crystal & case & functional & Cl 3p share of the extra electron's orbital in the relaxed anion [%] & Ge 4s share of the extra electron's orbital in the relaxed anion [%] & Ge 4p share of the extra electron's orbital in the relaxed anion [%] & root-mean-square radius of the extra electron's orbital in the relaxed anion [Å] \\
\hline
gaseous GeCl3(OiPr) & name: trichloro(isopropoxy)germane & ωB97M-V//ωB97X-D3(BJ) & 47 & 30 & 14 & 2.2 \\